First-principles data

compound; space group; method; electron effective mass [m_e]
TeO3; P-31c; HSE06 with spin-orbit coupling where it matters, over all directions; 0.33